Simulation summary

the reaction HCOOH* → CHOH* + O* on Ru(0001) precovered with 1.3 hfac per nm², 1.59 nm² cell, hfac: hexafluoroacetylacetonate by rev-vdW-DF2 -> oxygen-carbon distance in the activated complex (bond being broken) 1.83 Å, magnitude of the TS imaginary frequency with the slab atoms held fixed 257 1/cm, net Bader charge on the adsorbate in the activated complex -0.51 e, ZPVE correction to the forward barrier height -0.06 eV